With vdW-DF2, we obtain for N₂H₄ adsorbed on the clean Cu(100) surface (coverage 0.99 per nm², intact) a shortest bond from adsorbate N to surface Cu of 2.25 Å.